We ran GFN1-xTB (tight binding) on GeC in P63/mmc and found that its volume is 11.1 Å³/atom.